Computed values

Compound  Symmetry  Theory  Formation energy per atom [eV/atom]  measured
CdP$_2$Si  I-42d  r2SCAN  -0.3  formation enthalpy -108.8 kJ/mol
Ag$_2$FrRbSeTe  C2/m  SG4  -0.6  -